| compound | space group | case | method | remark | result |
|---|---|---|---|---|---|
| Rh3Cr | Pm-3m, cubic | Mo_Cr center, 1 out of 8 | r²SCAN+rVV10 | - | density of states within about 0.4 eV of the Fermi energy 0.965 states/eV per atom; spin polarisation near the Fermi level 27.13 %; net spin magnetisation per cell 12 Bohr magnetons; maximum site-projected spin moment 2.795 Bohr magnetons |
| Mg2SeTe | R-3m | (11-20) surface, 8.0 Å film | HSE06 | - | calculated lowest direct band-gap energy E_dir 1.944 eV |
| CrMo2TaN2 | P4mm, tetragonal | neutral Ta_Cr center, 24-atom cell, μ_i = μ_i(pure element) | PBEsol | - | formation energy -1.76 eV |
| B2 AlRh | - | Ru_Al center, 12.5% Ru doping | WC | doubtful | net spin magnetisation per cell 1.105 Bohr magnetons |
| Co2Sc2Si | C2/m, monoclinic | neutral V_Co center, 35-site supercell | r²SCAN | - | density of states within about 0.4 eV of the Fermi energy 0.873 states/eV per atom |
| (11-20) IrNaS2 surface | P-3m1, trigonal | slab thickness = 7.3 Å | PBEsol | - | surface energy γ 1.21 J/m2 |
| AgAu3 | Cmmm, orthorhombic | - | r²SCAN | - | density of states within about 0.4 eV of the Fermi energy 0.257 states/eV per atom |
| Au2CoLa5 | Pbam, orthorhombic | - | PBEsol | - | enthalpy of formation -0.45 eV per atom |